* a free-standing (001) film of 6 cation layers cut from polar orthorhombic (Pca21) HfO2, polar axis c, at +3% biaxial strain, with 1 × (OH⁻ added on the positive face and H⁺ added on the negative face) per 28 Å² cell: r²SCAN on r²SCAN+rVV10 geometries (remark: not checked against measurements; rough, as the bare film leaves this phase) E(products) − E(reactants) per pair of charges put on the faces when the bare slab takes up H2O -0.612 eV
* vacuum-separated Hf0.5Zr0.5O2 (011) slab containing 12 cation planes and constructed from the non-centrosymmetric orthorhombic structure (space group Pca2_1), polar axis c, Hf and Zr in alternate planes, with 3 H2O taken up on each face and 1 × (H⁺ taken off on the positive face and H⁺ added on the negative face) per 37 Å² cell: LDA on r²SCAN+rVV10 geometries (remark: not checked against measurements; rough, as the bare film leaves this phase) reaction energy per cell of the bare film taking up H2O (negative when exothermic) -10.070 eV
* vacuum-separated ZrO2 (011) slab containing 4 cation planes and constructed from the non-centrosymmetric orthorhombic structure (space group Pca2_1), polar axis c, with 1 × (OH⁻ added on the positive face and H⁺ added on the negative face) per 38 Å² cell: r²SCAN+rVV10 (remark: not checked against measurements; rough, as the bare film leaves this phase) E(products) − E(reactants) per pair of charges put on the faces when the bare slab takes up H2O -0.867 eV